Computed values

Calculations on a film of C(110) (Fd-3m) on GaN(110) (F-43m) with r2SCAN+rVV10 with HSE06 band edges yield a barrier height for holes going from the film to the substrate of 0.681 eV and a barrier height for electrons going from the substrate to the film of 2.98 eV. In the lab, C on GaN shows a Schottky barrier for holes of 1.68 eV (film, 6.9e+17 carriers per cm³, p-type; CVD monolayer graphene contact annealed at 550 C; thermionic field emission fit, contact resistance vs temperature) and a Schottky barrier for electrons of 0.73 eV (transferred CVD graphene contact, zero bias, thermionic emission J-V-T).
With r2SCAN+rVV10, we obtain for Li₂AgSb(110) (F-43m) deposited on InP(110) (F-43m) a W_sep of 0.806 J m-2, a minimum interfacial distance of 2.45 Å and a dipole-induced potential shift at the interface of -0.473 eV.
With r2SCAN+rVV10, we obtain for TiRe(110) (Pm-3m) deposited on TiTc(110) (Pm-3m) a W_sep of 6.30 J m-2, a minimum interfacial distance of 2.61 Å and a contact potential of 0.167 eV.
With r²SCAN, we obtain for VGe [P213] a r2SCAN work of adhesion W_ad to α-Al₂O₃(0001) of 0.72 J m-2, an excess energy per unit area of the interface with (0001)-oriented sapphire at the r²SCAN level of 2.84 J m-2 and a wetting ratio W_a/W_c on α-Al₂O₃(0001) from the r2SCAN meta-GGA of 0.21.